DFT results

We ran r²SCAN on a neutral vacant hafnium site (site 4 of 5) in Al3Hf12Sn in P4/mmm (32 atoms per supercell) and found that its DOS near E_F (about ±0.4 eV) is 0.843 states/eV per atom.
We ran r²SCAN on InSnSe3 in P-1 and found that its unit-cell parameter a is 6.244 Å, its length of lattice vector b is 7.022 Å and its unit cell dimension c is 7.648 Å.
When the (100) surface of Sr3AsBi in Pmmn (9.6 Å film) is calculated with sX-LDA, the computed bandgap energy is 0.5 eV.
When CdHg2S4Sn in I-4 is calculated with GGA-PBEsol, the CBM effective mass is 0.36 m_0.
When CsRb3Cd2Sn2 in Pm is calculated with PET-MAD-S 1.6 (machine-learned potential), the polycrystalline shear modulus in the Voigt-Reuss-Hill approximation is 6.05 GPa, the Hill-averaged Young's modulus is 15.60 GPa and the isotropic Poisson ratio (VRH) is 0.289.
When a neutral vacant indium site (site 2 of 3) in ordered In0.375Ga0.25Al0.375As in P222 (32 atoms per supercell) is calculated with HSE, the computed largest E_g near the Fermi energy is 1.018 eV and the computed highest occupied to lowest unoccupied eigenvalue gap is 0.000 eV.
We ran r²SCAN on Ag5Ni3 in Cmmm and found that its mass per unit volume is 10.10 g/cm3, its average nearest-neighbor distance is 2.680 Å, its unit-cell parameter a is 7.850 Å, its length of lattice vector b is 7.864 Å, its unit cell dimension c is 3.810 Å and its average distance between Ni and its 12 nearest neighbours is 2.736 Å.
When AlCuTi4 in P4/mmm is calculated with BEEF-vdW, the DOS near E_F (about ±0.4 eV) is 0.978 states/eV per atom.